DFT results

Ti2ZrSe6 [C2/m, No. 12] by MS0 => calculated band gap 0.00 eV